Calculated properties

[r²SCAN+rVV10] (101) face of low cristobalite (SiO2) bearing 4.9 Cl atoms per nm², etch step (*O)SiCl3 + HCl(g) → *OH + SiCl4(g) (HCl breaking the last Si-O back bond; once the site has reacted with 2 HCl), 1.63 nm² supercell (remark: charges from the smooth valence density): Bader charge of the reacting Si atom at the transition state = 2.92 e, Bader charge of the reacting O atom at the transition state = -1.57 e, Bader charge of the reacting Cl atom at the transition state = -0.74 e, Bader charge of the reacting H atom at the transition state = 0.69 e